DFT-r2SCAN gives Y/Ta co-doped tetragonal HfO2 (P42/nmc) with 6.25% Y and 6.25% Ta on the cation sites (-2% biaxial strain relative to the polar phase's (001) plane, lowest-energy orientation for this phase, one Hf28Y2Ta2O64 SQS cell) (remark: the same calculation in r2SCAN+rVV10 missed its lab check; the tetragonal cell is distorted, and is tetragonal only on average) an energy difference from the polar Pca2_1 film, E − E_film(Pca2_1) of 35.7 meV per formula unit.